DFT results

strained cells' stresses (r²SCAN) gives monoclinic In4S3 [#12] (temperature: 600, bands: hse06, carriers: holes, doping: 19) a P-wave modulus (AMSET input) of 43 GPa.